Computed values

r2SCAN+rVV10 predicts that Sn3(PO4)Br3 (R3) has a shear modulus of 11 GPa and a Young's modulus of 28 GPa.